Simulation summary

r2SCAN meta-GGA predicts that Lu₂CuAu (space group Fm-3m) has a density of states within about 0.2 eV of the Fermi energy of 0.499 states/eV per atom and an average v_F of 5.526 10⁵ m/s.
r2SCAN meta-GGA predicts that Ca2La4Mn2ON (space group I4/mmm) has a density of states within about 0.2 eV of the Fermi energy of 0.823 states/eV per atom, a spin polarisation of the electronic states near the Fermi level of -11.17 % and a maximum local spin moment of 4.742 μ_B.
rVV10+SOC gives VHfS₃Se (space group P3m1) a density of states within about 0.2 eV of the Fermi energy of 0.307 states/eV per atom, a maximum local spin moment of 1.164 μ_B and a largest magnitude of the atomic orbital moment μ_L of 0.014 μ_B.
OFR2 predicts that Ti₄InMgC₂ (space group P-6m2) has a density of states within about 0.2 eV of the Fermi energy of 0.575 states/eV per atom.